At the PET-OMat-S (machine-learned potential) level, intermetallic NbNi5 (space group F-43m, cubic) (pressure: 6 GPa) shows a volume of 11.6 Å³ per atom.
At the mBEEF level, Sr2Cr3As2O2 (space group I-4m2) (at 8 GPa) shows a volume of 15.6 Å³ per atom.